Computed values

compound & symmetry & system & functional & remark & E_f [eV per atom] \\
\hline
TiVB2 & Pmc2_1 & 1/1 superlattice & MACE-MPA-0 (machine-learned potential) & - & -0.8 \\
Ti4ZnRh & P4/mmm & 1/1 superlattice & PET-MAD-S 1.6 (machine-learned potential) & - & -0.4 \\
UNi4Sn & F-43m & - & r²SCAN & doubtful: it includes the strain energy of another functional's geometry & -0.2 \\
GeBiSe & C2/m & - & TM & doubtful: it includes the strain energy of another functional's geometry & -0.1 \\
CaCo2Ga2 & Fddd & - & PBEsol & - & -0.3 \\
ZrNb2N & P4/nmm & - & r²SCAN & - & -1.0 \\
Ti4CrWAl2Ga2 & P2/m & 2/2 superlattice & r²SCAN & - & -0.3 \\
Y3PTe2 & P-3m1 & - & PBEsol & - & -1.5 \\
Co4LiGaGe2 & P4/mmm & 1/1 superlattice & PET-OMat-S (machine-learned potential) & - & -0.2 \\
CdHgSn2Se2 & Pmma & 2/2 superlattice & HSE06 & doubtful: it includes the strain energy of another functional's geometry & -0.2 \\
LaYScGaC & Pmm2 & 2/2 superlattice & PET-OMAD-S (machine-learned potential) & - & -0.4 \\
BaAg2ZnSi & Imm2 & - & optB86b-vdW & doubtful: it includes the strain energy of another functional's geometry & -0.2 \\
LuScNAs & P2/m & 1/1 superlattice & HSE06 & doubtful: it includes the strain energy of another functional's geometry & -1.6 \\
Ca2Cu2AsSb & Pmma & - & rMS-RPBEl & doubtful: it includes the strain energy of another functional's geometry & -0.7 \\
CdHgS2 & R-3m & - & HSE06 & - & -0.3 \\
TiCu2 & P6/mmm & - & PET-OMat-S (machine-learned potential) & - & -0.1 \\